First-principles data

[DFT-LDA] Ga2BiSbSe4Te2 (Cm): density of states within about 0.2 eV of the Fermi energy = 0.083 states/eV per atom
[r2SCAN+rVV10] alpha-KrF₂: calculated E_g (direct) = 3.464 eV
[HSE06 hybrid DFT] InO (I4/mmm): calculated E_g (direct) = 1.627 eV
[HISS] orthorhombic Co₂N (Pnnm, #58), applied [010]–[100] shear of +1.8% (remark: doubtful: it relaxed to a cell whose proportions differ from the given one's by over 8%): density of states within about 0.2 eV of the Fermi energy = 0.377 states/eV per atom, E(ε) − E(0) = 1.390 meV per atom, shear stress σ_s = 2.813 GPa
[GGA-PBEsol] ZrRh3 (Pm-3m), on the lattice of TiRh3: density of states within about 0.2 eV of the Fermi energy = 0.782 states/eV per atom, avg. Fermi velocity v_F = 4.881 10⁵ m/s, direction-averaged Drude plasma frequency = 6.629 eV, directionally averaged resistivity–mean free path product = 6.659 10⁻¹⁶ Ω m²
[r2SCAN meta-GGA] Mg4NiRh (Cmmm), -1% biaxial strain in the (010) plane: lattice constant a = 4.314 angstrom, unit-cell parameter b = 10.50 angstrom, cell length c = 4.382 angstrom, density ρ = 4.329 g/cm³, mean NN distance = 2.623 angstrom, min. Rh–1NN distance = 2.628 angstrom
[r2SCAN meta-GGA] GaAl3PN2As (Pm): Γ-point frequency of the computational cell's topmost phonon branch = 690.5 cm-1, energy of mixing ΔE_mix (reference states: GaAl₃N₃As and GaAl₃P₃As, both in space group Pm) = 14.73 meV per atom
[GGA-PBEsol] hexagonal HgScAu₂Si₂ (P6̄m2, #187): cell volume per atom = 17.9 A^3/atom